First-principles data

compound & space group & case & theory & result \\
\hline
thoreaulite (Ta2SnO6) & - & - & HISS & calculated widest band gap in the vicinity of the Fermi level 3.402 eV; calculated gap between the highest occupied and lowest unoccupied levels 3.402 eV \\
monoclinic Be2Cd2Zn3S7 & Cm & substitutional In on the Cd site (In_Cd) (site 2 of 2), site fraction 1/6 & B3PW91 & calculated widest band gap in the vicinity of the Fermi level 1.875 eV; calculated gap between the highest occupied and lowest unoccupied levels 0.941 eV; net spin magnetic moment per cell 0.992 μ_B; largest on-site spin moment 0.290 μ_B \\